Calculated properties

[CCSD(T)//ωB97X-D3(BJ)] dissociative (e,2e) ionization of gas-phase Sn(OAc) to Sn⁺ and neutral OAc (remark: not checked against measurements): thermochemical threshold energy at 0 K = 11.23 eV
[PBE0-D3(BJ)//ωB97X-D3(BJ)] H-loss channel forming TiH2(SH)⁻ in DEA to gaseous TiH3(SH) (remark: not checked against measurements): thermochemical threshold energy at 0 K = 0.74 eV
[PBE0-D3(BJ)//ωB97X-D3(BJ)] dissociative electron attachment to gas-phase Os(OH)3 forming OH⁻ and Os(OH)2 (remark: not checked against measurements; includes a large, rough spin-orbit shift; a ground state's spin is unsure): thermochemical threshold energy at 0 K = 1.91 eV
[r²SCAN-D4//ωB97X-D3(BJ)] the gas-phase dissociative ionization e⁻ + Si(nPr)F3 → Si(nPr)F2⁺ + F + 2 e⁻ (remark: not checked against measurements): thermochemical threshold energy at 0 K = 14.11 eV
[B2GP-PLYP-D3(BJ)//ωB97X-D3(BJ)] reaction PFBr(g) + e⁻ → PF(g) + Br⁻(g) (remark: not checked against measurements): thermochemical threshold energy at 0 K = -0.45 eV
[CCSD(T)//ωB97X-D3(BJ)] dissociative electron ionisation of an isolated BOI molecule into BI⁺, atomic oxygen and 2 outgoing electrons (remark: not checked against measurements): thermochemical threshold energy at 0 K = 17.62 eV
[CCSD(T)//ωB97X-D3(BJ)] gas-phase EI fragmentation pathway GaI2 + e⁻ → GaI + I⁺ + 2e⁻ (remark: not checked against measurements): thermochemical threshold energy at 0 K = 11.22 eV
[PBE0-D3(BJ)//ωB97X-D3(BJ)] gas-phase dissociative electron attachment e⁻ + MoMeF4 → MoF4 + CH3⁻ (remark: not checked against measurements): thermochemical threshold energy at 0 K = 1.89 eV
[ωB97M-V//ωB97X-D3(BJ)] gas-phase dissociative electron attachment e⁻ + RuCpMe(CO) → RuCp(CO)⁻ + CH3 (remark: not checked against measurements): thermochemical threshold energy at 0 K = 1.40 eV
[B2GP-PLYP-D3(BJ)//ωB97X-D3(BJ)] the gas-phase dissociative ionization e⁻ + Ru(CO)4 → Ru(CO)3⁺ + CO + 2 e⁻ (remark: not checked against measurements): thermochemical threshold energy at 0 K = 9.61 eV
[PBE0-D3(BJ)//ωB97X-D3(BJ)] dissociative electron ionisation of an isolated SiHF2Br molecule into SiHFBr⁺, atomic fluorine and 2 outgoing electrons (remark: not checked against measurements): thermochemical threshold energy at 0 K = 14.51 eV
[B2GP-PLYP-D3(BJ)//ωB97X-D3(BJ)] gas-phase dissociative electron attachment e⁻ + Ir(C5Me5)(cod) → Ir(C5Me5)⁻ + cod, cod: 1,5-cyclooctadiene (remark: not checked against measurements): thermochemical threshold energy at 0 K = 4.76 eV